DFT results

Calculations on trigonal YScGaN<sub>3</sub> [P3m1, trigonal] with PET-MAD-S 1.6 (machine-learned potential) yield a C44 of 84.25 GPa, a Poisson's ratio (Voigt–Reuss–Hill average) of 0.307, a v<sub>L</sub> (polycrystal) of 7.166 km s⁻¹, a polycrystalline transverse sound velocity of 3.780 km s⁻¹ and a Θ<sub>D</sub> (elastic) of 554.0 K.